Simulation summary

When a nanosheet of Zr₈N₈Cl₆IBr is calculated with r2SCAN, the average nearest-neighbor distance is 2.323 Å, the thickness between the outermost atoms is 6.068 Å, the lattice parameter along the a axis is 7.147 Å, the b-axis lattice constant is 8.243 Å, the mean interatomic distance between bromine and its 2 nearest neighbouring atoms is 2.766 Å and the mean interatomic distance between iodine and its 2 nearest neighbouring atoms is 2.972 Å.
When the (101̄0) L11 CuNi surface in R3̄m (4.2 Å thick film) is calculated with LDA, the average nearest-neighbor distance is 2.338 Å, the slab thickness between the outermost nuclei is 3.247 Å and the minimum distance between any two atoms is 2.314 Å.
We ran PBEsol on the (112̄0) rhombohedral InCuSe₂ surface in R3m (6.1 Å thick film) and found that its average nearest-neighbor distance is 2.413 Å, its slab thickness between the outermost nuclei is 4.508 Å and its minimum distance between any two atoms is 2.316 Å.
When the (100) surface of SiGeN2O in P21 (4.8 Å film) is calculated with LDA, the average nearest-neighbor distance is 1.644 Å, the slab thickness between the outermost nuclei is 3.222 Å and the minimum distance between any two atoms is 1.589 Å.
When the (010) surface of HfTiSi4 in Amm2 (3.6 Å film) is calculated with PBE, the average nearest-neighbor distance is 2.435 Å, the slab thickness between the outermost nuclei is 4.708 Å and the minimum distance between any two atoms is 2.345 Å.
We ran PBE on a nanosheet of Sn₃SiS₄Se₄ and found that its average nearest-neighbor distance is 2.515 Å, its thickness between the outermost atoms is 3.097 Å, its lattice parameter along the a axis is 7.393 Å, its mean interatomic distance between silicon and its 6 nearest neighbouring atoms is 2.456 Å and its mean interatomic distance between tin and its 6 nearest neighbouring atoms is 2.660 Å.
We ran PBE on the (110) tetragonal MoWGeSi₃ surface in P4mm (6.9 Å thick film) and found that its average nearest-neighbor distance is 2.541 Å, its slab thickness between the outermost nuclei is 4.963 Å and its minimum distance between any two atoms is 2.493 Å.
When the (001) orthorhombic FeNi surface in Pmma (8.6 Å thick film) is calculated with r2SCAN, the average nearest-neighbor distance is 2.431 Å, the slab thickness between the outermost nuclei is 6.839 Å and the minimum distance between any two atoms is 2.412 Å.
When the (110) surface of L10 PtZn in P4/mmm (14.2 Å film) is calculated with PBE, the average nearest-neighbor distance is 2.672 Å, the slab thickness between the outermost nuclei is 12.40 Å and the minimum distance between any two atoms is 2.622 Å.
We ran PBEsol on the (110) orthorhombic NiPtFe₂ surface in Pmmm (4.2 Å thick film) and found that its average nearest-neighbor distance is 2.440 Å, its slab thickness between the outermost nuclei is 2.223 Å and its minimum distance between any two atoms is 2.407 Å.
When the (11-20) surface of Al2PAs in R3m (7.9 Å film) is calculated with PBE, the average nearest-neighbor distance is 2.388 Å, the slab thickness between the outermost nuclei is 6.612 Å and the minimum distance between any two atoms is 2.333 Å.
When the (100) tetragonal PtRb₃O₂ surface in P4₂/mnm (13.0 Å thick film) is calculated with PBE, the average nearest-neighbor distance is 2.331 Å, the slab thickness between the outermost nuclei is 11.16 Å and the minimum distance between any two atoms is 1.904 Å.